Calculated properties

r2SCAN run on Zn3Nd2P4 [No. 194] (remark: 4f moments left out) finished: net magnetization = 0.0 μB/atom
r2SCAN run on RhZr2 [No. 70] finished: electron group velocity at the Fermi surface = 2.11 10⁵ m/s